monoclinic Al2CaSiO6 in Cc, hole carriers / r2SCAN with spin–orbit coupling (remark: The holes are so heavy that they may hop rather than move in bands, which the calculation assumes) / Seebeck coefficient at 600 K and a carrier concentration of 1e+18 cm⁻³ 850 μV K⁻¹ / Seebeck coefficient at 600 K and a carrier concentration of 1e+19 cm⁻³ 652 μV K⁻¹ / Seebeck coefficient at 600 K and a carrier concentration of 1e+20 cm⁻³ 454 μV K⁻¹ / Seebeck coefficient at 600 K and a carrier concentration of 1e+21 cm⁻³ 256 μV K⁻¹